DFT results

We ran rVV10 on C2H6Cd [P21/c] and found that its calculated VBM–CBM gap is 3.5 eV.